Relaxed structures from a DFT study of interstitial Mg at the perfect basal screw dislocation in AlN (P63mc)

They can include metastable forms and reference structures, such as a clean host or a free molecule. Learned potentials proposed many of the starting structures, and made any amorphous part.

The defect in the dipole's cell (Al288MgN288, charge -2), relaxed in r2SCAN:
577
Lattice="16.2484 -14.9327 1.5532 16.1962 14.9327 -1.5536 0 0 12.4276" pbc="T T T"
N 22.71 7.22 -0.583
Al 10.131 7.754 -0.647
Al 22.709 5.327 -0.496
N 11.927 7.162 -0.463
Al 11.949 10.213 -0.481
N 20.914 4.724 -0.358
Al 11.94 5.271 -0.408
N 17.321 7.178 -0.362
Al 15.526 7.762 -0.367
Al 20.918 7.788 -0.448
N 15.533 9.653 -0.365
N 20.927 9.684 -0.431
N 15.531 4.679 -0.296
Al 17.32 5.284 -0.3
Al 17.322 10.255 -0.347
N 17.331 12.148 -0.268
N 11.925 2.175 -0.181
N 17.311 2.198 -0.155
Al 15.524 2.784 -0.157
Al 20.904 2.825 -0.242
Al 15.534 12.739 -0.244
N 20.948 -0.287 0.043
Al 17.334 0.299 0.03
Al 22.71 0.352 -0.029
N 15.552 -0.303 0.086
Al 11.959 0.274 0.149
Al 15.561 -2.201 0.239
N 3.782 2.195 0.198
Al 20.958 -2.193 0.265
Al 29.083 2.8 0.338
N 11.965 -2.808 0.364
N 22.74 -2.777 0.416
N 10.204 -0.322 0.355
Al 22.757 -4.679 0.517
Al 10.18 -2.207 0.52
Al 7.442 2.773 0.509
N 7.44 4.667 0.558
N 10.165 -5.266 0.679
N 25.406 2.244 0.764
Al 25.432 5.3 0.795
N 26.391 -5.287 0.853
Al 9.225 5.258 0.924
N 9.215 7.152 0.894
Al 23.633 7.79 0.943
Al 6.53 -4.665 0.97
N 6.521 -2.766 0.989
Al 26.451 -2.252 0.958
N 23.628 4.731 1.041
Al 23.648 2.819 1.118
N 20.011 7.197 1.118
Al 12.835 7.749 1.103
N 12.847 9.63 1.09
Al 20.018 10.26 1.138
N 28.229 -2.853 1.185
Al 4.731 -2.199 1.197
N 26.621 -0.447 1.203
N 9.178 2.17 1.221
N 12.843 4.672 1.173
Al 14.633 5.27 1.242
Al 20.01 5.302 1.191
N 14.63 7.161 1.185
Al 18.217 7.773 1.186
N 18.225 9.667 1.199
Al 14.63 10.244 1.19
Al 6.487 0.315 1.322
N 19.987 2.21 1.328
N 18.218 4.697 1.26
N 14.644 12.133 1.288
Al 18.227 12.74 1.295
N 4.727 -0.302 1.397
N 14.622 2.185 1.414
Al 12.835 2.78 1.358
Al 18.207 2.799 1.377
N 31.81 -0.298 1.495
Al 1.135 0.3 1.501
Al 20.006 0.312 1.549
Al 28.249 0.275 1.489
N 18.228 -0.298 1.595
N 23.748 -0.297 1.631
Al 14.65 0.285 1.626
Al 18.247 -12.139 1.733
N 12.873 -0.313 1.719
N 14.678 -12.728 1.756
N 14.662 -2.796 1.815
N 20.036 -2.798 1.818
Al 18.253 -2.198 1.768
Al 4.685 2.796 1.789
N 18.263 -10.242 1.865
Al 14.674 -9.654 1.919
Al 20.053 -9.653 1.922
N 14.667 -7.755 1.948
Al 18.26 -7.17 1.924
N 18.258 -5.277 1.892
Al 14.665 -4.692 1.921
Al 20.055 -4.691 1.928
Al 12.87 -2.209 1.884
Al 9.226 0.259 1.901
N 6.442 2.17 1.939
N 28.146 2.197 1.884
N 12.888 -10.234 2.04
N 20.052 -7.764 1.983
N 12.873 -5.278 2.035
Al 23.67 -2.229 1.986
Al 12.868 -7.173 2.051
N 23.67 -5.311 2.096
N 9.237 -2.778 2.124
Al 6.506 5.25 2.1
Al 23.666 -7.199 2.175
Al 9.249 -4.68 2.241
Al 26.358 2.808 2.243
N 9.226 -7.73 2.283
N 26.361 4.704 2.316
Al 25.459 -4.711 2.384
N 25.434 -2.828 2.434
N 7.448 -5.24 2.505
Al 7.456 -2.193 2.53
Al 25.491 0.128 2.456
N 10.154 4.664 2.527
N 22.711 7.204 2.512
Al 10.131 7.748 2.465
Al 22.711 5.305 2.593
N 11.925 7.155 2.645
Al 11.935 10.226 2.633
N 7.507 -0.296 2.732
N 22.659 2.202 2.709
N 20.913 4.714 2.74
Al 11.939 5.266 2.7
N 17.32 7.176 2.744
Al 15.526 7.761 2.74
Al 20.92 7.783 2.657
N 15.535 9.651 2.742
N 20.929 9.68 2.675
N 3.823 -2.779 2.75
Al 29.094 -2.198 2.79
Al 10.151 2.782 2.761
Al 20.894 2.812 2.847
N 15.53 4.678 2.811
Al 17.319 5.282 2.806
Al 17.322 10.254 2.76
N 17.332 12.146 2.838
N 11.926 2.176 2.928
Al 15.536 12.739 2.862
N 2.045 -0.296 3.022
N 29.14 -0.314 3.029
Al 3.817 0.306 2.999
Al 22.651 0.306 3.04
N 17.31 2.194 2.951
Al 15.524 2.782 2.951
N 20.885 -0.306 3.104
Al 17.336 0.294 3.137
Al 30.889 0.293 3.079
N 15.552 -0.304 3.193
N 17.357 -12.734 3.27
Al 15.564 -12.141 3.323
N 17.351 -2.79 3.337
Al 15.561 -2.202 3.347
Al 11.96 0.276 3.258
N 3.783 2.196 3.307
Al 17.363 -9.653 3.428
Al 17.361 -4.686 3.438
Al 20.947 -2.208 3.365
N 15.576 -10.243 3.455
N 20.957 -10.243 3.477
N 17.362 -7.758 3.476
Al 15.565 -7.172 3.497
N 15.567 -5.277 3.476
N 20.946 -5.305 3.501
N 22.707 -2.861 3.497
N 11.965 -2.805 3.471
N 10.204 -0.32 3.464
Al 29.051 2.77 3.451
Al 11.96 -9.661 3.619
N 11.951 -7.757 3.615
Al 20.955 -7.191 3.553
Al 11.964 -4.697 3.593
Al 22.743 -4.728 3.619
Al 10.18 -2.205 3.63
Al 7.442 2.774 3.618
N 22.75 -7.79 3.71
N 7.44 4.667 3.668
Al 10.154 -7.162 3.805
N 10.166 -5.261 3.784
N 25.331 2.142 3.812
Al 25.43 5.294 3.876
N 26.386 -5.296 3.964
Al 26.386 -2.257 4.044
N 26.42 -0.409 3.997
Al 9.226 5.257 4.033
N 9.215 7.149 4.004
Al 23.632 7.785 4.04
Al 6.53 -4.662 4.078
N 6.521 -2.764 4.097
N 23.623 4.721 4.138
Al 23.584 2.822 4.204
N 20.011 7.194 4.221
Al 12.836 7.746 4.207
N 12.847 9.625 4.187
Al 20.018 10.259 4.244
N 28.184 -2.825 4.3
Al 4.73 -2.198 4.304
N 9.178 2.171 4.33
N 12.844 4.671 4.282
Al 20.006 5.297 4.292
N 14.631 7.159 4.292
Al 18.218 7.772 4.292
N 18.225 9.666 4.306
Al 14.629 10.244 4.295
Al 6.488 0.315 4.431
N 19.991 2.204 4.429
N 18.215 4.693 4.363
Al 14.635 5.268 4.351
N 14.646 12.131 4.389
Al 18.226 12.74 4.401
N 4.728 -0.302 4.505
N 14.625 2.184 4.523
Al 12.837 2.78 4.467
Al 18.211 2.793 4.482
N 23.453 -0.415 4.557
N 31.822 -0.3 4.589
Al 28.104 0.242 4.611
Al 1.139 0.302 4.602
N 18.231 -0.298 4.704
Al 14.653 0.284 4.735
Al 20.021 0.301 4.657
Al 18.248 -12.138 4.842
N 12.876 -0.314 4.827
N 14.66 -12.734 4.863
N 14.662 -2.797 4.923
N 20.039 -2.795 4.931
Al 18.256 -2.196 4.877
Al 4.686 2.797 4.898
N 18.262 -10.243 4.973
Al 14.663 -9.662 5.023
Al 20.052 -9.656 5.033
Al 18.26 -7.17 5.033
N 18.258 -5.276 5
Al 14.664 -4.693 5.029
Al 20.056 -4.689 5.037
Al 12.871 -2.21 4.993
Al 9.226 0.26 5.01
Al 25.105 0.391 4.973
N 6.443 2.169 5.047
N 28.088 2.174 4.987
N 12.879 -10.255 5.14
N 14.662 -7.761 5.053
N 20.05 -7.77 5.096
N 12.872 -5.281 5.138
Al 23.622 -2.255 5.065
Al 12.863 -7.177 5.155
N 23.666 -5.32 5.206
N 9.237 -2.782 5.232
Al 6.508 5.255 5.211
Al 23.667 -7.202 5.287
N 9.225 -7.738 5.371
Al 9.249 -4.686 5.352
Al 26.309 2.805 5.358
N 26.375 4.718 5.36
Al 25.451 -4.698 5.492
N 25.407 -2.817 5.531
N 7.448 -5.246 5.606
Al 7.457 -2.196 5.638
N 10.155 4.665 5.636
N 22.707 7.213 5.606
Al 10.128 7.756 5.573
Al 22.695 5.319 5.694
Al 11.943 10.215 5.736
N 7.508 -0.298 5.84
N 22.662 2.235 5.821
N 20.899 4.716 5.841
Al 11.94 5.27 5.808
N 11.925 7.16 5.753
Al 15.527 7.76 5.847
Al 20.919 7.783 5.762
N 15.533 9.651 5.849
N 20.927 9.68 5.781
N 3.822 -2.779 5.856
Al 29.092 -2.191 5.903
Al 10.152 2.783 5.869
N 15.533 4.676 5.919
Al 17.323 5.279 5.913
N 17.322 7.175 5.851
Al 17.32 10.255 5.866
N 17.329 12.149 5.944
N 11.927 2.175 6.035
Al 20.893 2.81 5.952
Al 15.531 12.742 5.963
N 2.041 -0.295 6.128
N 29.171 -0.308 6.079
Al 3.815 0.306 6.107
N 17.319 2.195 6.062
Al 15.53 2.781 6.06
N 20.905 -0.285 6.222
Al 17.347 0.294 6.248
Al 22.734 0.309 6.152
Al 30.898 0.302 6.156
N 15.559 -0.303 6.303
N 17.352 -12.732 6.375
Al 15.556 -12.138 6.424
N 17.355 -2.788 6.447
Al 11.961 0.275 6.366
N 3.781 2.196 6.413
Al 17.359 -9.652 6.535
Al 17.361 -4.684 6.546
Al 15.564 -2.201 6.455
Al 20.961 -2.182 6.475
Al 29.03 2.782 6.544
N 15.571 -10.241 6.559
N 20.959 -10.242 6.587
N 17.36 -7.757 6.583
Al 15.563 -7.174 6.602
N 15.567 -5.277 6.582
N 20.948 -5.302 6.61
N 22.71 -2.855 6.615
N 11.964 -2.812 6.577
N 10.205 -0.322 6.571
Al 11.956 -9.657 6.713
N 11.956 -7.753 6.719
Al 20.956 -7.187 6.661
Al 11.958 -4.708 6.699
Al 22.746 -4.716 6.728
Al 10.18 -2.208 6.737
Al 7.443 2.774 6.726
N 22.753 -7.784 6.825
N 7.441 4.667 6.775
Al 10.146 -7.198 6.919
N 10.162 -5.282 6.891
N 25.367 2.664 6.991
Al 25.43 5.142 6.998
N 26.383 -5.287 7.072
Al 26.424 -2.213 7.14
N 26.669 -0.459 7.136
Al 9.225 5.261 7.139
N 9.214 7.154 7.112
Al 23.646 7.748 7.147
Al 6.532 -4.675 7.186
N 6.522 -2.772 7.203
Al 23.569 2.91 7.318
N 23.556 4.796 7.26
N 20.014 7.195 7.33
Al 12.836 7.749 7.317
N 12.848 9.626 7.304
Al 20.017 10.261 7.35
N 28.22 -2.864 7.405
Al 4.732 -2.201 7.41
Al 25.188 0.562 7.363
N 9.178 2.17 7.436
N 12.845 4.672 7.389
Al 20.013 5.297 7.401
N 14.632 7.159 7.399
Al 18.22 7.771 7.398
N 18.225 9.666 7.411
Al 14.629 10.247 7.401
Al 6.487 0.315 7.538
N 18.22 4.694 7.473
Al 14.636 5.268 7.457
N 14.645 12.137 7.498
Al 18.226 12.741 7.506
N 4.728 -0.304 7.61
N 14.626 2.184 7.63
N 20.006 2.213 7.551
Al 12.838 2.78 7.573
Al 18.221 2.794 7.595
N 23.441 -0.407 7.744
N 31.805 -0.294 7.693
Al 1.13 0.302 7.708
Al 28.191 0.277 7.693
N 18.247 -0.292 7.819
Al 14.655 0.284 7.842
Al 20.045 0.309 7.768
Al 18.246 -12.137 7.947
N 12.877 -0.316 7.934
N 14.648 -12.725 7.961
N 14.664 -2.795 8.029
N 20.048 -2.783 8.043
Al 18.262 -2.19 7.985
Al 4.687 2.798 8.004
N 18.262 -10.241 8.078
Al 14.657 -9.66 8.129
Al 20.052 -9.652 8.14
Al 18.261 -7.166 8.139
N 18.262 -5.271 8.108
Al 14.664 -4.692 8.134
Al 20.061 -4.679 8.142
Al 12.87 -2.214 8.099
Al 9.225 0.259 8.115
N 28.129 2.208 8.111
N 12.867 -10.243 8.243
N 14.663 -7.759 8.16
N 20.052 -7.763 8.205
N 12.873 -5.28 8.244
Al 23.654 -2.208 8.169
N 6.442 2.168 8.153
Al 12.865 -7.176 8.258
N 23.674 -5.288 8.323
N 9.237 -2.788 8.337
Al 6.508 5.259 8.315
Al 23.671 -7.18 8.398
N 9.231 -7.798 8.481
Al 9.247 -4.695 8.456
Al 26.334 2.836 8.526
Al 25.468 -4.661 8.603
N 26.393 4.767 8.579
N 7.451 -5.265 8.713
N 25.443 -2.771 8.663
Al 7.457 -2.198 8.743
N 10.155 4.665 8.741
N 22.705 7.232 8.735
Al 10.13 7.761 8.677
Al 22.691 5.343 8.824
Al 11.936 10.24 8.838
N 7.508 -0.3 8.946
Al 11.939 5.269 8.914
N 11.924 7.158 8.86
Al 20.916 7.791 8.871
N 20.924 9.686 8.889
N 3.821 -2.778 8.962
Al 29.09 -2.193 8.989
N 22.694 2.242 8.957
Al 10.151 2.783 8.975
N 15.534 4.678 9.026
N 20.904 4.721 8.962
Al 17.324 5.281 9.02
N 17.323 7.176 8.958
Al 15.528 7.762 8.952
N 15.537 9.652 8.954
Al 17.323 10.255 8.972
N 11.926 2.175 9.141
Al 20.911 2.817 9.073
N 17.333 12.149 9.05
Al 15.537 12.742 9.069
N 2.04 -0.294 9.232
N 29.148 -0.302 9.225
Al 3.815 0.305 9.211
N 17.32 2.197 9.17
Al 15.53 2.782 9.166
Al 22.725 0.325 9.269
Al 30.895 0.301 9.273
N 15.561 -0.301 9.41
N 20.925 -0.276 9.37
Al 17.35 0.297 9.355
N 17.348 -12.731 9.479
Al 15.552 -12.137 9.525
Al 11.96 0.274 9.47
N 3.781 2.195 9.518
Al 17.359 -9.65 9.639
N 17.357 -2.784 9.553
Al 15.565 -2.2 9.561
Al 20.962 -2.176 9.584
N 15.571 -10.239 9.664
N 20.96 -10.24 9.692
N 17.361 -7.755 9.689
Al 15.565 -7.17 9.707
N 15.569 -5.274 9.688
N 20.962 -5.281 9.716
Al 17.363 -4.681 9.651
N 11.963 -2.813 9.684
N 10.204 -0.323 9.676
Al 29.06 2.805 9.65
Al 11.963 -9.642 9.837
N 11.965 -7.742 9.827
Al 20.963 -7.173 9.767
Al 11.957 -4.711 9.804
Al 22.758 -4.677 9.844
N 22.735 -2.79 9.754
Al 10.18 -2.209 9.841
Al 25.376 0.638 9.765
Al 7.442 2.774 9.831
N 22.754 -7.778 9.929
N 7.441 4.667 9.879
Al 10.146 -7.209 10.007
N 10.162 -5.287 9.995
Al 25.437 5.281 10.124
N 26.387 -5.282 10.178
N 25.386 2.466 10.218
Al 9.224 5.262 10.244
N 9.213 7.156 10.215
Al 6.533 -4.678 10.287
N 6.522 -2.773 10.307
Al 26.421 -2.142 10.279
Al 23.634 7.784 10.264
N 23.603 4.779 10.37
N 20.013 7.199 10.44
Al 12.837 7.752 10.417
N 12.85 9.632 10.398
N 28.199 -2.816 10.509
Al 4.731 -2.202 10.516
N 9.178 2.17 10.542
Al 23.599 2.887 10.464
N 12.844 4.672 10.495
Al 20.011 5.302 10.513
N 14.631 7.162 10.505
Al 18.219 7.773 10.506
N 18.225 9.667 10.519
Al 14.633 10.245 10.506
Al 20.017 10.262 10.458
Al 6.486 0.314 10.643
N 18.219 4.698 10.583
Al 14.635 5.27 10.563
N 14.654 12.134 10.603
Al 18.225 12.741 10.615
N 4.726 -0.304 10.717
N 26.57 -0.345 10.658
N 14.623 2.185 10.735
N 20.004 2.219 10.664
Al 12.836 2.78 10.678
Al 18.218 2.799 10.702
N 31.815 -0.294 10.801
Al 1.137 0.303 10.813
Al 28.238 0.308 10.831
N 18.248 -0.29 10.931
N 23.702 -0.236 10.921
Al 14.651 0.285 10.946
Al 20.035 0.321 10.885
N 12.875 -0.316 11.038
N 14.664 -12.726 11.074
Al 18.246 -12.136 11.05
N 14.663 -2.795 11.134
N 20.047 -2.781 11.148
Al 18.26 -2.191 11.092
Al 4.685 2.796 11.109
N 18.263 -10.239 11.183
Al 14.672 -9.65 11.237
Al 20.053 -9.649 11.244
Al 18.262 -7.166 11.244
N 18.264 -5.271 11.213
Al 14.665 -4.691 11.24
Al 20.06 -4.678 11.248
Al 12.87 -2.214 11.203
Al 9.225 0.258 11.221
N 28.154 2.23 11.223
N 14.669 -7.752 11.268
N 20.054 -7.758 11.308
Al 23.688 -2.17 11.283
N 6.442 2.168 11.259
N 12.89 -10.227 11.359
Al 12.869 -7.168 11.365
N 12.874 -5.274 11.353
N 23.676 -5.285 11.429
N 9.239 -2.786 11.443
Al 6.507 5.254 11.419
Al 23.67 -7.179 11.502
N 9.224 -7.736 11.604
Al 9.25 -4.693 11.558
Al 25.467 -4.67 11.703
Al 26.388 2.889 11.667
N 26.387 4.78 11.674
N 7.448 -5.244 11.826
N 25.447 -2.778 11.774
Al 7.457 -2.199 11.848
N 10.155 4.666 11.847
N 3.821 -2.777 12.071
Al 29.107 -2.195 12.1
N 7.507 -0.3 12.051
N 22.678 2.234 12.069
Al 10.151 2.783 12.081
N 2.038 -0.294 12.342
N 29.183 -0.306 12.334
Mg 25.415 0.233 12.268
Al 3.815 0.305 12.32
Al 30.921 0.301 12.386
N 17.356 -12.731 12.587
Al 15.564 -12.135 12.633
Al 17.364 -9.65 12.747
N 17.351 -2.789 12.656
N 15.577 -10.238 12.774
N 20.958 -10.242 12.797
N 17.363 -7.755 12.795
Al 15.566 -7.169 12.816
N 15.568 -5.274 12.796
N 20.964 -5.281 12.821
Al 17.361 -4.684 12.757
Al 11.975 -9.634 12.94
N 11.963 -7.736 12.935
Al 20.963 -7.176 12.872
Al 11.963 -4.702 12.913
N 22.752 -7.786 13.03
Al 10.155 -7.173 13.124
